Simulation summary

Compound	Space group	Functional	Lattice constant a [Å]	Lattice constant c [Å]
CCsO3	R-3c, rhombohedral	DFT-PBEsol	5.944	22.59